Computed values

Calculations on adsorbed Al(CH₃)I₂ on Al-terminated Al₃Ti(110) with detailed balance with unit sticking on rev-vdW-DF2 (remark: this method missed its lab check on binding energies; some starts fell apart, so it may be short-lived) yield a log10 k_des (s⁻¹) at 200 °C of -3.2, a log10 k_des (s⁻¹) at 300 °C of 0.3 and a log10 k_des (s⁻¹) at 400 °C of 2.8.